DFT results

diamond(100)-(2×1), with one H on each dimer atom, after replacing 7.9 H per nm² by Br, removal of one surface atom as CBr2(g), cell area 1.01 nm²; HSE06//r²SCAN+rVV10 (remark: not checked against measurements; an upper bound); removal energy at the easiest site found, with any ligands taken from the surface 8.17 eV
rhombohedral YOF (space group R-3m, rhombohedral), vanadium dopant on an yttrium site; DFT-HSE06 (remark: less sure for a partly filled d or f shell; the host's gap may be too narrow; this method missed its lab check); (+2/+1) CTL above the VBM 2.26 eV; (+2/+1) CTL below the CBM 4.38 eV; (+1/0) CTL above the VBM 3.07 eV; (+1/0) CTL below the CBM 3.57 eV; (0/-1) CTL above the VBM 4.83 eV; (0/-1) CTL below the CBM 1.81 eV
amorphous In-Zn oxide (In:Zn = 2:1), Zn atom (bonded to 4 O; 2.89 Å from the defect) at interstitial H (charge +1; as a hydroxyl; nearest metals In at 2.6 Å, In at 2.6 Å, In at 2.7 Å, Zn at 2.8 Å and Zn at 2.9 Å); DFT-r2SCAN (remark: such values missed their lab check; a learned potential made the glass); ⁶⁷Zn quadrupole coupling constant (C_Q) 28.8 MHz; quadrupolar asymmetry parameter ηQ 0.59
Si (space group Fd-3m), interstitial Ti at the perfect 60° dislocation, Burgers vector 1/2⟨110⟩, line along ⟨110⟩, glide plane (111), core structure: glide set, with a 5/7 ring and its core atoms paired along the line, one defect per 15.4 Å of line; DFT-r2SCAN; nearest-neighbor distance of Ti at the dislocation core, charge state +1 2.50 Å; net atomic charge of Ti at the dislocation core from Löwdin population analysis, charge state +1 0.75 e; m_Hirshfeld(Ti) at the dislocation core, q = +1 0.76 μ_B; distance from the dislocation core center to the most stable site, q = +1 2.2 Å; percentage excess in Voronoi volume, in the pristine core, at its preferred site in charge state +1 7.1 %
aqueous oxidation of the Si-As bond of SiH2(OH)-AsH2 (a cluster model of arsenic-doped silicon) by H2O2 with HCl, 3 additional explicit water molecules, 1 M preassociated etchant, stepwise oxidation; ωB97M-V/SMD//B3LYP-D4 (remark: this method missed its lab check); overall free-energy barrier ΔG‡ (25 °C, largest climb from the reactants or any earlier minimum) 89.1 kJ/mol; log10 of the per-bond transition state theory rate in s⁻¹ at 25 °C with 1 M preformed etchant complex -2.8
bare Ge(100) in the p(2×2) buckled-dimer reconstruction, C atom (bonded to 3 C) of intact adsorbed Ru(EtCp)2, surface coverage 0.78 nm⁻²; r²SCAN ΔSCF on r²SCAN+rVV10 geometries (remark: not checked against measurements; partly dissociated, with a bond stretched by over 18%; less sure, as electrons probably drifted into a level that the hole pulls down); core-level C 1s binding-energy shift (relative to C bonded to 3 C and Ru in gaseous Ru(EtCp)2) -0.62 eV; final-state (screening) part of the C 1s shift (relative to C bonded to 3 C and Ru in gaseous Ru(EtCp)2) -2.32 eV
the reaction CH3NCH2* → CH3NCH* + H* on Al-terminated D023-ZrAl3(110); r²SCAN+rVV10//rev-vdW-DF2 (remark: the same calculation in rev-vdW-DF2 missed its lab check); activation energy (Ea) relative to the adsorbed reactant state 0.71 eV; transition-state level on the energy profile, with the gas-phase reactant as zero -0.97 eV
La2O3(0001) (hexagonal, hydroxylated, 10.0 OH/nm²), surface O atom (bonded to H and 2 La, and to Si of the adsorbate; donating an H bond to O; 0.2 Å above the adsorbate-free surface's top heavy atom) beside the adsorbed product of the step O-H* + Si2Cl6 → O-Si(SiCl3)Cl2* + HCl (SiCl3 = trichlorosilyl), surface coverage 0.83 nm⁻²; HSE06 ΔSCF on r²SCAN+rVV10 geometries (remark: its lab check passed, but had no case like this; one of several forms of this termination; the surface is metastable, as it has a lower form; the substrate's O line converged slowly; the product may have lower forms; a little less sure, as it converged slowly); ΔBE(O 1s) vs. the substrate peak 3.32 eV
TiN(001)/amorphous ZrO2/TiN(001) with an excess of 5.2 O atoms nm⁻², Ti atom (bonded to 5 N at 1.92 to 2.14 Å; 2.2 Å from the defect's centre; 0.3 Å into the electrode from the electrode's outer plane) at an O vacancy (1.9 Å into the amorphous ZrO2 from the electrode's outer plane) in a stack; PBEsol ΔSCF on r²SCAN geometries (remark: atoms' shifts narrowly missed their lab check; one small model of the interface; a lower structure may be missing); Ti 2p CLS vs. the same atom with the defect absent -0.62 eV; initial-state Ti 2p binding energy shift relative to the same atom in the defect-free structure -0.51 eV; final-state contribution to the Ti 2p core-level shift relative to the same atom without the defect -0.11 eV
gaseous Pt(CO)3(SMe2), name: tricarbonyl(dimethyl sulfide)platinum; ωB97M-V without VV10//ωB97X-D3(BJ) (remark: not checked against measurements); mean electronic polarisability at zero frequency 19.6 Å^3
an O vacancy near the interface of amorphous Al2O3 on SnO(001), 1.7 Å into the amorphous Al2O3 from interface 1, total charge +1, reaction: H in the O vacancy → the vacancy + H on a nearby anion; HISS + transition-state theory with a kT/h prefactor (remark: one path at one site in one model; not checked against measurements); lg(kf/s⁻¹), ZPE-corrected, at 125 °C -17.6; lg(kf/s⁻¹), ZPE-corrected, at 400 °C -4.9
amorphous gallium zinc oxide with an atomic Ga:Zn ratio of 5:1, O atom (bonded to 3 Ga at 1.83 to 2.07 Å), quenched structure 5, no defects; LAK on r²SCAN geometries (remark: such values missed their lab check; a learned potential made the glass); ¹⁷O C_Q 5.31 MHz